- CuInCr4S8 [F-43m]: r2SCAN phonon mean free path at 50% cumulative lattice thermal conductivity at room temperature (BTE, r2SCAN) 174.7 nm, proportion of heat-carrying phonon scattering due to four-phonon interactions in an r2SCAN BTE calculation at room temperature 8.0 %